First-principles data

Within rVV10, a nanosheet of Sn4TiS9Se [Cm] (1 layer) is found to have a formation energy of -0.54 eV per atom.

A neutral Ir vacancy in La8Ir3Te4Se [R-3m] (32-atom cell) was studied in r2SCAN, where its density of states within about 0.4 eV of the Fermi level equals 0.741 states/eV per atom.